HSE06 predicts that an O vacancy near the interface of nitrided SiO2 on 4H-SiC(11-20) (2.0 Å into the amorphous SiO2 from interface 1, at a site bonded to 2 Si) (remark: one site in one model) has a total spin moment in charge state +1 of 1 μ_B, a d_min(Si–Si) across the vacancy, q = +1 of 4.09 angstrom and a largest atomic Hirshfeld spin population, on Si, charge state +1 of 0.63 μ_B.